Computed values

compound	symmetry	system	theory	density of states N(E) averaged over approximately E_F ± 0.4 eV [states/eV per atom]
niobium palladium germanide (NbPdGe)	P-62m	neutral H interstitial defect, calculated in a cell of 27 atoms	AM05	0.665